DFT results

Crystal  Symmetry  System  Method  Remark  sum of La atomic spin populations [electrons]  sum of N atomic spin populations [electrons]  sum of O atomic spin populations [electrons]
hexagonal lanthana  P3̄m1  nearest-neighbor N_O–N_O pair, charge -1, spin 1/2, on the O site with 6 La at a mean 2.73 Å and the O site with 4 La at a mean 2.39 Å, about Cs symmetry  DD-PBE0 on HSE06 geometries  this charge is never the stable one  0.04  0.91  0.05